First-principles data

At the r2SCAN+rVV10 level, HfTi2O6 (space group Fddd) shows an area-weighted mean surface energy from the Wulff construction of 0.95 J/m2, a surface area fraction of the dominant form on the equilibrium crystal shape of 83 %, an equilibrium morphology flatness of 1.01, an equilibrium crystal shape (ECS) elongation of 1.16, an ECS sphericity of 0.88 and an energy of formation of a 5 nm nanocrystal of -3.392 eV/atom.

According to HSE06, Cd4AuAl(BF4)4F12 (space group P-1) has a theoretical minimum direct energy gap of 3.36 eV and a theoretical electronic band gap Eg with SOC included of 3.40 eV.

At the PBEsol level, L12 Pt3Sn (space group Pm-3m) shows a shear modulus of 67 GPa and an E-modulus of 184 GPa.

According to r2SCAN, NiZnP (space group #129) has a shear modulus of 60 GPa and an E-modulus of 158 GPa.

At the r2SCAN+U level, a (100)-oriented surface of spinel zinc ferrite shows a surface energy γ of 1.31 J/m2.

According to r2SCAN, for its lowest face, Y3Pt5Se (space group I4/mmm) has a surface energy of 0.35 J/m2 and a work function of 3.40 eV.

At the r2SCAN level, a (301)-oriented surface of Pt₈Zn (space group #139) shows a WF of 5.54 eV.

According to r2SCAN, a (10-1)-oriented surface of Ir₅Si₄ (space group #10) has a WF of 4.92 eV.

At the r2SCAN level, a (010)-oriented surface of HfTa₂C₂ (space group #71) shows a surface energy γ of 2.31 J/m2.

At the r2SCAN level, Nb4Rh17Te4 (space group Cm) shows a net magnetization of 0.00 μB per atom.

According to r2SCAN, Sm2MgHfO6 (space group P21/c) has an E_form of -3.63 eV/atom.

According to the study of a defect (r2SCAN, against HSE06's band edges), F on N's site in GaAlN2 (space group P3m1) has a defect formation energy at mid-gap under the most favorable growth conditions of 2.29 eV.

At the revTPSS level, Ti₃Re₂AgCd (space group #65) shows a mean atomic volume of 15.9 Å³/atom.

At the r2SCAN level, a (001)-oriented surface of LaMg₈ (space group #139) shows a surface energy γ of 0.81 J/m2.

At the r2SCAN+rVV10 level, NiTiF₈ (space group #18) (no spin) shows a B0 of 38 GPa.

At the r2SCAN+U+rVV10 level, a (01-2)-oriented surface of Mo₂O₅F₂ (space group #1) (remark: may be polar) shows a surface energy γ of 0.36 J/m2.